{"compound": "amorphous InGaZnO4 (cooled at 270 K/ps)", "system": "O atom (bonded to 2 In and 2 Zn; 3.56 Å from the defect) at interstitial H (charge +1; as a hydroxyl; nearest metals Zn at 2.4 Å, Zn at 2.5 Å, Zn at 2.6 Å, Ga at 2.6 Å and In at 2.6 Å)", "method": "r2SCAN", "remark": "not checked against measurements; a learned potential made the glass; without the cell's charged background, about 0.2 eV higher per unit of positive charge; with the core hole its sign may differ", "initial-state O 1s binding energy relative to the average for oxygen in the defect-free film [eV]": -0.07, "initial-state O 1s core-level shift (CLS) from the same atom's binding energy in the pristine structure [eV]": 0.38}